Simulation summary

1. Ni3 Pd1 Si4 (space group #6), in the PdNi3Ge4 lattice: DFT (LDA) calculated E_gap 0.00 eV
2. Ag1 Co3 Fe2 O8 (space group #160): PBE+U cell parameter a 5.885 Å, c lattice constant 14.75 Å